{"compound": "eta2-CuAl", "space_group": "C2/m", "method": "r2SCAN meta-GGA", "net moment [μB/atom]": 0.00}